DFT results

When SnCSi₁₄ (space group No. 111) is calculated with DFT (LDA), the formation energy is 0.10 eV per atom. When the strontium hafnium zirconium oxide Sr₂HfZrO₆ (space group No. 25) is calculated with LAK (remark: doubtful: it includes the strain energy of another functional's geometry), the formation energy is -3.67 eV per atom. When IrNiGeSi (space group No. 26) is calculated with DFT-PBEsol, the formation energy is -0.47 eV per atom. We ran SCAN on Sn₃MoSe₄Te₄ (space group No. 156) (remark: doubtful: it includes the strain energy of another functional's geometry) and found that its formation energy is -0.04 eV per atom. We ran DFT-PBEsol on the tantalum niobium carbide Ta₂NbC₃ (space group No. 164) (remark: doubtful: it includes the strain energy of another functional's geometry) and found that its formation energy is -0.67 eV per atom. We ran DFT-PBEsol on Al₃SbAs₂ (space group No. 156) and found that its formation energy is -0.29 eV per atom. We ran PET-MAD-S 1.6 (machine-learned potential) on the indium gold sulfide InAuS (space group No. 28) (remark: doubtful: it includes the strain energy of another functional's geometry) and found that its formation energy is -0.14 eV per atom. We ran DFT-PBEsol on TaMnB4 (space group Pmmm) and found that its formation energy is -0.48 eV per atom. We ran PW91 on Cd₃SeTe₂ (space group No. 8) (Cm ordering, 39% unlike pairs) (remark: doubtful: it includes the strain energy of another functional's geometry) and found that its formation energy is -0.49 eV per atom. We ran PBE+D3(BJ) on the tin zinc oxide SnZnO₂ (space group No. 99) and found that its formation energy is -1.16 eV per atom. We ran RPBE on the bismuth niobium selenide BiNbSe₄ (space group No. 65) (remark: doubtful: it includes the strain energy of another functional's geometry) and found that its formation energy is -0.29 eV per atom. We ran MACE-MPA-0 (machine-learned potential) on Al₆N₅As (space group No. 8) and found that its formation energy is -1.14 eV per atom. When HfCoPt₆ intermetallic (space group No. 123) is calculated with SevenNet-l3i5 (machine-learned potential), the formation energy is -0.59 eV per atom. When Ga4InP4As (space group R3m) is calculated with PET-MAD-S 1.6 (machine-learned potential), the formation energy is -0.45 eV per atom. When platinum digermanide (space group No. 139) is calculated with DFT-PBEsol, the formation energy is -0.02 eV per atom. We ran PET-OMat-S (machine-learned potential) on the tantalum tin silicide TaSnSi (space group No. 153) and found that its formation energy is -0.02 eV per atom.